First-principles data

Task: estimate the r2SCAN+rVV10 result for Ga5As3Te3 [Pmm2].
Answer: shear modulus 33 GPa and Young's modulus 82 GPa